Simulation summary

crystal; system; method; remark; result
adsorption structure of Cl2 on unterminated cubic TaN(100), distorted; coverage 0.65 per nm², reacted: split into 2 × Cl (on Ta), 1 Cl-Cl bond opened; rev-vdW-DF2; "the thin slab distorts; the surface is metastable, as it has a lower form"; shortest bond from adsorbate Cl to surface Ta 2.36 angstrom
(CH3)3SiCl adsorbed on bare Ta(110); non-dissociative adsorption, θ = 0.81 nm⁻²; r2SCAN+rVV10; at best metastable, as a reacted form is lower in r2SCAN+rVV10; "shortest bond from adsorbate Cl to surface Ta 2.66 angstrom; largest change in Si–Cl bond distance upon adsorption 0.168 angstrom; largest change in Si–C bond distance upon adsorption -0.018 angstrom"
chlorine adatom on the clean TaC (100) surface; surface coverage 0.78 /nm²; r2SCAN+rVV10; -; shortest bond from adsorbate Cl to surface Ta 2.40 angstrom